DFT results

Calculations on wurtzite magnesium monoxide with GW (G0W0 from PBE) yield a calculated bandgap of 5.7 eV. Experiment gives MgO (phase not stated) a band gap of 7.8 eV (bulk value, approximate).
With GW (G0W0 from PBE), we obtain for cinnabar-type HgSe (P3221) a calculated bandgap of 1.1 eV. In the lab, HgSe (F-43m) shows a band gap of 0.0 eV (zero-gap material).
With GGA-PBE, we obtain for Ti4VCN4 (R3m) (uniaxially strained by +0.5% along [0001]) a calculated bandgap of 0.0 eV.
Calculations on Si2CGe (P3m1) ((0001) in-plane biaxial strain of +1%, no out-of-plane cell relaxation) with GGA-PBE yield a calculated bandgap of 0.0 eV.
With DFT-LDA, we obtain for BaSrZrNbO6 (P4mm) (+2.4% biaxial strain in the (100) plane) a calculated bandgap of 0.0 eV.
Calculations on ordered Rb0.5Li0.5I0.5Br0.5 (R3m) with B3LYP yield a calculated bandgap of 5.0 eV.
With GGA-PBE, we obtain for Pb5Si3C4 (Pm) a calculated bandgap of 0.0 eV.
Calculations on ordered Cd0.6Zn0.4S0.6Se0.4 (Cm) with HSE06@PBE yield a calculated bandgap of 1.9 eV.
Calculations on La2NCl3 (Ibam) (biaxially strained by +0.5% in the (001) plane) with HSE06@PBE yield a calculated bandgap of 4.7 eV.
With GGA-PBE, we obtain for Y2Fe5Ni5 (Amm2) a calculated bandgap of 0.0 eV.
With GGA-PBEsol, we obtain for Li5HfP3 (C2/c) a calculated bandgap of 1.0 eV.
With optB88-vdW, we obtain for ordered Ba0.5Ca0.5Si2 (P2/m) (uniaxially strained by +2% along [010]) a calculated bandgap of 0.0 eV.
With GGA-PBE, we obtain for InNO4 (P3221) (-2% uniaxial strain along [11-20]) a calculated bandgap of 1.5 eV.
With DFT-LDA, we obtain for HfTa2C2Si (P3m1) (+4.5% shear strain between [0001] and [1-100]) a calculated bandgap of 0.0 eV.
Calculations on cubic strontium titanium trioxide (Pm-3m) (biaxially strained by +2% in the (001) plane) with HSE yield a calculated bandgap of 3.2 eV. Experiment gives unstrained SrTiO3 (Pm-3m) a band gap of 3.2 eV (298 K).
With RPBE, we obtain for NiAl2 (I4/mmm) (biaxially strained by -1% in the (001) plane) a calculated bandgap of 0.0 eV.
With HSE06@PBE, we obtain for ordered Ba0.5Sr0.5ZrO3 (Amm2) (+4.5% shear, axes [010] and [001]) a calculated bandgap of 5.3 eV.
With revTPSS, we obtain for Pt8Ge3Si5 (Pm) (+2% uniaxial strain along [100]) a calculated bandgap of 0.0 eV.
With revPBE+D3(BJ), we obtain for 1T-stannic selenide (uniaxially strained by +2.25% along [11-20]) a calculated bandgap of 0.0 eV. When SnSe2 (P-3m1) is measured, the band gap is 1.0 eV (n-type).
With GGA-PBEsol, we obtain for ordered In0.25Al0.75P (P3m1) (biaxially strained by +1% in the (11-20) plane) a calculated bandgap of 1.3 eV.
Calculations on PbCdO2 (P4/nmm) with HSE06@PBE yield a calculated bandgap of 2.4 eV.
With PBE0@PBE, we obtain for In2AlP2As (Imm2) a calculated bandgap of 2.4 eV.
With r²SCAN, we obtain for NaMgP (P63mc) (biaxially strained by +0.75% in the (0001) plane) a calculated bandgap of 1.5 eV.
Calculations on zinc-blende InP (F-43m) (+1.2% biaxial strain in the (110) plane) with GW (G0W0 from PBE) yield a calculated bandgap of 0.8 eV. In the lab, unstrained InP (zincblende, F-43m) shows a band gap of 1.34 eV (298 K, direct).
Calculations on K4AgAuSbAs (Cm) (-0.75% biaxial strain in the (001) plane) with GLLB-SC yield a calculated bandgap of 2.5 eV.
Calculations on ordered Sn0.2Si0.8C (R3m) (biaxially strained by -1% in the (10-10) plane) with GGA-PBE yield a calculated bandgap of 0.2 eV.
Calculations on Cu4Zn (P-6m2) (+5.4% shear strain between [0001] and [11-20]) with GGA-PBE yield a calculated bandgap of 0.0 eV.
Calculations on Na2As2SnS6 (P-3) with HSE06@PBE yield a calculated bandgap of 1.7 eV.
With r²SCAN, we obtain for In3GaSe3S (P3m1) (+2.4% biaxial strain in the (0001) plane, other dimensions held) a calculated bandgap of 0.5 eV.
Calculations on Ag2CoAl (P4/mmm) with WC yield a calculated bandgap of 0.0 eV.
Calculations on Ga3N2Sb (P3m1) ((0001) in-plane biaxial strain of +2.25%, no out-of-plane cell relaxation) with r2SCAN+rVV10 yield a calculated bandgap of 0.0 eV.
Calculations on Li7AgO4 (P-43m) (with the lattice vectors of NaLi7O4) with GW (G0W0 from PBEsol) yield a calculated bandgap of 4.3 eV.